DFT results

r2SCAN+rVV10 with HSE06 band edges run on Pnnm CuSe2(101) contact to F-43m AlSb(100) (remark: this method failed a lab check: a barrier's change between two metals on one substrate) finished: electron barrier height = 1.25 eV, hole barrier height = 0.307 eV
r2SCAN+rVV10 with HSE06 band edges run on I4/mcm V5Si3(100) contact to Fm-3m MgO(100) (remark: this method failed a lab check: a barrier's change between two metals on one substrate) finished: electron barrier height = 2.03 eV, hole barrier height = 4.66 eV
r2SCAN+rVV10 with HSE06 band edges run on P-3m1 SiTe2(01-11) on F-43m AlSb(110) (remark: this method failed a lab check: a barrier's change between two metals on one substrate) finished: electron barrier height = 1.16 eV, hole barrier height = 0.398 eV
r2SCAN+rVV10 with HSE06 band edges run on Fm-3m Au(111) contact to P6_3mc AlN(10-10) (remark: this method failed a lab check: a barrier's change between two metals on one substrate) finished: electron barrier height = 3.18 eV, hole barrier height = 2.46 eV
r2SCAN+rVV10 with HSE06 band edges run on Pt(001) on top of Nb2O5(110) finished: electron barrier height = 1.59 eV
r2SCAN+rVV10 with HSE06 band edges run on P2_1/c MoO2(100) contact to Fm-3m Na2Te(111) (remark: this method failed a lab check: a barrier's change between two metals on one substrate) finished: electron barrier height = 1.83 eV, hole barrier height = 0.886 eV
r2SCAN+rVV10 with HSE06 band edges run on Re(0001) on top of CaSnO3(001) finished: electron barrier height = 0.422 eV
r2SCAN+rVV10 with HSE06 band edges run on P-6m2 NbN(10-10) on Fm-3m LiH(100) (remark: this method failed a lab check: a barrier's change between two metals on one substrate) finished: electron barrier height = 2.97 eV, hole barrier height = 0.997 eV
r2SCAN+rVV10 with HSE06 band edges run on Ni(001) on top of corundum-structured In2O3(01−12) finished: electron barrier height = -0.109 eV
r2SCAN+rVV10 with HSE06 band edges run on P63/mmc Mg(10-11) on Fm-3m CaO(100) (remark: this method failed a lab check: a barrier's change between two metals on one substrate) finished: electron barrier height = 1.17 eV, hole barrier height = 4.14 eV
r2SCAN+rVV10 with HSE06 band edges run on Fm-3m Au(110) contact to P4mm BaTiO3(100), lattice match 4 (remark: this method failed a lab check: a barrier's change between two metals on one substrate) finished: electron barrier height = 1.37 eV, hole barrier height = 1.92 eV
r2SCAN+rVV10 with HSE06 band edges run on P6_3/mmc Mg(10-11) contact to Pm-3m CsBr(110) (remark: this method failed a lab check: a barrier's change between two metals on one substrate) finished: electron barrier height = 1.86 eV, hole barrier height = 3.71 eV
r2SCAN+rVV10 with HSE06 band edges run on Pd(001) on top of MgGa2O4(001) finished: electron barrier height = 1.90 eV
r2SCAN with HSE06 band edges run on Pd contact on Si(110) finished: electron barrier height = 0.584 eV, hole barrier height = 0.535 eV [measured: Pd on Si: Schottky barrier for electrons = 0.81 eV (n-type), Schottky barrier for holes = 0.488 eV (p-type, I-V)]
r2SCAN+rVV10 with HSE06 band edges run on Im-3m Fe(100) contact to Pnma LaYO3(100) (remark: this method failed a lab check: a barrier's change between two metals on one substrate) finished: electron barrier height = 2.21 eV, hole barrier height = 4.14 eV
r2SCAN+rVV10 with HSE06 band edges run on Fm-3m Co(111) contact to F-43m ZnS(111)A, lattice match 2 (remark: this method failed a lab check: a barrier's change between two metals on one substrate) finished: electron barrier height = 2.08 eV, hole barrier height = 1.32 eV